DFT results

Compound	Symmetry	System	Theory	Remark	Result
gaseous TaMe2⁺	-	triplet, cation of: dimethyltantalum	PBE0-D3(BJ)//ωB97X-D3(BJ)	the singlet is spin-contaminated, so the true gap is probably about twice this	electronic energy of the singlet relative to the triplet 0.17 eV
alpha-Si₃N₄	-	substitutional phosphorus on the nitrogen site, 6c site, 3 silicon neighbours, average distance 1.73 Å, chemical potentials fixed at the pure-element values	HSE06	not checked against measurements	formation energy with Fermi level in mid gap 4.70 eV; most stable charge with Fermi level in mid gap 0.00 e; formation energy with Fermi level at valence band top (charge +2) 3.10 eV; formation energy with Fermi level at valence band top (charge +1) 3.73 eV; formation energy with Fermi level at valence band top (charge 0) 4.70 eV; formation energy with Fermi level at valence band top (charge -2) 14.65 eV
gaseous NbF5(OH2)⁺	-	doublet, rearranged, cation of: aquapentafluoroniobium	ωB97X-D3(BJ)	-	zero-point energy 0.855 eV
P42/nmc-phase HfO₂ with 3.12% Y and 3.12% Sc cation substitution, compensated by vacancies on 1.56% of the O sites	-	fully relaxed, single Hf₃₀YScO₆₃ SQS	r2SCAN+rVV10	the tetragonal cell is distorted, and is tetragonal only on average	effective coordination number of Y 7.6; mean bond length of Y 2.318 Å; effective coordination number of Hf 6.6; mean bond length of Hf 2.134 Å; effective coordination number of Sc 5.6; mean bond length of Sc 2.116 Å
InGaZnO₄ quenched into the amorphous state at 3 K ps⁻¹	-	Ga atom (bonded to 4 O; 3.60 Å from the defect) at interstitial H (charge -1; as a hydroxyl; nearest metals Ga at 2.4 Å, In at 2.7 Å, Ga at 2.7 Å, In at 2.9 Å and Ga at 3.2 Å)	r2SCAN	not checked against measurements; a learned potential made the glass; it may ionize in a larger cell; metals trap two of the electrons, and in HSE06 such forms are almost never as stable as charge +1; without the cell's charged background, about 0.2 eV higher per unit of positive charge; with the core hole its sign may differ	initial-state Ga 1s binding-energy shift (relative to its element's mean in the defect-free film) -0.19 eV; initial-state Ga 1s binding-energy shift (relative to the same atom without the defect) -0.04 eV
surface reaction RhCl(CO)₂(ads) + AlH₂(ads) → Rh(CO)₂(ads) + AlH₂Cl(ads) on Al/Rh-terminated RhAl(110)	-	-	rev-vdW-DF2	the saddle is only one stage's, and another may be higher; DFT didn't follow the whole path; the saddle is mainly another motion than the bond's breaking	Rh-Cl distance in the transition state (breaking bond) 3.69 Å; Cl-Al distance in the transition state (forming bond) 2.28 Å; magnitude of the transition state's imaginary frequency (rigid slab) 16 cm-1; net Bader charge on the adsorbate in the transition state -0.30 e; zero-point correction to the forward barrier 0.00 eV
HF-mediated Si–O bond scission in the SiO₂ model cluster Si(OSiH₃)₂F-OSiH₃ in water	-	3 added explicit waters, c(etchant) = 1 mol/L, associative path instead of the lowest path located	r2SCAN-D4/SMD//B3LYP-D4	this method missed its lab check	Gibbs energy barrier at 25 °C (largest rise from the reactants or any minimum reached first) 47.9 kJ/mol
amorphous TiO₂ surface with an OH density of 4.1 nm⁻²	-	H2O adsorbed on a full inhibitor layer of bis(dimethylamino)dimethylsilane (bound by SiMe2(NMe2)2 + H* → SiC4H12N* + C2H7N; 2.0 per nm²), supercell area of 1.46 nm²	transition-state theory on optB88-vdW//r2SCAN+rVV10	r2SCAN+rVV10 missed its lab check on layers' densities and losses; one patch of a glass that a learned potential made	Arrhenius activation energy of molecular desorption (250 °C) 0.56 eV; log10 of the rate constant of molecular desorption in s⁻¹ (150 °C) 10.0; log10 of the rate constant of molecular desorption in s⁻¹ (250 °C) 11.3; log10 of the rate constant of molecular desorption in s⁻¹ (350 °C) 12.2; log10 of the rate constant of molecular desorption in s⁻¹ (450 °C) 12.8
amorphous oxide with a metal composition of In:Ga:Zn = 4:1:1	-	O atom (bonded to 3 In and 1 Zn; 3.50 Å from the defect) at interstitial H (charge +1; as a hydroxyl; nearest metals In at 2.6 Å, In at 2.6 Å, In at 2.7 Å, In at 3.2 Å and In at 3.5 Å)	r2SCAN	not checked against measurements; a learned potential made the glass; the structure isn't a minimum in HSE06; without the cell's charged background, about 0.2 eV higher per unit of positive charge; with the core hole its sign may differ	initial-state O 1s binding-energy shift (relative to its element's mean in the defect-free film) 0.15 eV; initial-state O 1s binding-energy shift (relative to the same atom without the defect) 0.07 eV
interstitial hydrogen in amorphous indium gallium zinc oxide (In:Ga:Zn = 2:2:1)	-	structure 5, 168 atoms per cell	r2SCAN + transition-state theory	a learned potential made the glass; the activation energy is too high, to judge by measurements	activation energy of the defect's diffusivity (charge +1, 100 to 400 °C) 1.07 eV; log10 of the diffusivity's Arrhenius prefactor in cm²/s (charge +1, 100 to 400 °C) -1.5
one Ir atom on free-standing pristine monolayer 1H-WSe2, at 2% biaxial tension	-	-	HSE06+rVV10 on r2SCAN+rVV10 geometries	not checked against measurements; may not be converged	barrier to pass through the sheet from its deepest site 1.57 eV
monoclinic ZrO₂	P2₁/c, no. 14	substitutional molybdenum on the zirconium site, M_tot = 0 μ_B at q = +2, M_tot = 1 μ_B at q = +1	r2SCAN	such barriers missed their lab check, and real ones can be far lower	classical capture barrier from the configuration-coordinate curves (electron capture at charge +2) 0.83 eV; Marcus capture barrier (electron capture at charge +2) 0.91 eV